compound; space group; case; functional; result
tetragonal Hf8NiPd; P4/mmm; +1% uniaxial strain along [110]; DFT-r2SCAN; mean transverse strain -0.368 %
rhombohedral NaCrTe2; R-3m; on the lattice of AgCrTe2; DFT-HSE06; calculated band gap 0.52 eV
trigonal RbInBiH; P3m1; -; rev-vdW-DF2; volume 30.9 Å³ per atom
tetragonal magnesium ditantalate; P42/mnm; -1.5% uniaxial strain along [110]; r2SCAN+SOC; "hole mass (harmonic mean over directions) 1.888 m_e; energy relative to the unstrained cell 3.085 meV/atom; uniaxial stress, positive in tension -5.846 GPa"